Within r2SCAN+rVV10, the band of the bend of SiH bonded to four Si (2 modes per cell) at the reacting site after the step Si2H6(g) → Si2H5* + H* (at an adatom and the nearest rest atom (bare Si and bare Si)) on clean Si(111)-2×2 with adatoms (A_cell = 1.5 nm²) (remark: not checked against measurements; this method's intensities are noisy on Si and Ge, and weak ones by twofold or more; the product may have lower forms) is found to have an infrared intensity (per cell, field normal to the surface) of 0.1 km/mol.